Computed values

Calculations on HfNbO8Ti2 in Cmm2 with SevenNet-0 (machine-learned potential) yield a formation energy from the elements of -3.03 eV per atom.